DFT results

Calculations on the reaction Ti(N(CH3)2)3Cp(g) + 25/8 SiH2I2(g) → TiSi(s) + SiI4(g) + 3 CH3NCH2(g) + 5/2 C2H4(g) + 9/8 SiI2(g) + 17/8 H2(g) with optB88-vdW//rev-vdW-DF2 (remark: this method missed its lab check, putting depositions too far uphill) yield a reaction energy (electronic) of 5.69 eV, a Δ_rG at 200 °C, p_i = 1 bar for every gas of 1.43 eV, a Δ_rG at 300 °C, p_i = 1 bar for every gas of 0.62 eV and a Δ_rG at 400 °C, p_i = 1 bar for every gas of -0.20 eV.
With rev-vdW-DF2, we obtain for the reaction 2 Ni(iPr-dad)2(g) + 3 [Al(CH3)2Cl]2(g) → Ni2Al3(s) + 3/2 AlCl3(g) + 3/2 AlCl(g) + 12 CH3CCH(g) + 8 HCN(g) + 22 H2(g) (iPr-dad: 1,4-diisopropyl-1,4-diazabutadiene) (remark: this method missed its lab check, putting depositions too far uphill) a reaction energy (electronic) of 48.13 eV, a Δ_rG at 200 °C, p_i = 1 bar for every gas of 14.71 eV, a Δ_rG at 300 °C, p_i = 1 bar for every gas of 8.99 eV and a Δ_rG at 400 °C, p_i = 1 bar for every gas of 3.25 eV.
Calculations on the reaction of Rh(CH2CHCH2)3(g) with 3/4 (CH3)3CNH2(g) to give Rh(s), 45/16 CH3C(CH2)CH3(g) and 3/4 HCN(g) with optB88-vdW//rev-vdW-DF2 (remark: this method missed its lab check, putting depositions too far uphill) yield a reaction energy (electronic) of -0.80 eV, a Δ_rG at 200 °C, p_i = 1 bar for every gas of -2.48 eV, a Δ_rG at 300 °C, p_i = 1 bar for every gas of -2.80 eV and a Δ_rG at 400 °C, p_i = 1 bar for every gas of -3.12 eV.
With optB88-vdW//rev-vdW-DF2, we obtain for the reaction Co(Me-amd)2(g) + 4 H2O2(g) → Co(s) + 4 CO2(g) + 4 HCN(g) + 11 H2(g) (Me-amd: N,N'-dimethylacetamidinate) (remark: this method missed its lab check, putting depositions too far uphill) a reaction energy (electronic) of -4.07 eV, a Δ_rG at 200 °C, p_i = 1 bar for every gas of -14.94 eV, a Δ_rG at 300 °C, p_i = 1 bar for every gas of -16.68 eV and a Δ_rG at 400 °C, p_i = 1 bar for every gas of -18.45 eV.
With optB88-vdW//rev-vdW-DF2, we obtain for the reaction Mo(N(CH3)2)4(g) + 16 H2O(g) → Mo(s) + 8 CO2(g) + 28 H2(g) + 2 N2(g) (remark: this method missed its lab check, putting depositions too far uphill) a reaction energy (electronic) of 9.24 eV, a Δ_rG at 200 °C, p_i = 1 bar for every gas of -7.40 eV, a Δ_rG at 300 °C, p_i = 1 bar for every gas of -9.77 eV and a Δ_rG at 400 °C, p_i = 1 bar for every gas of -12.22 eV.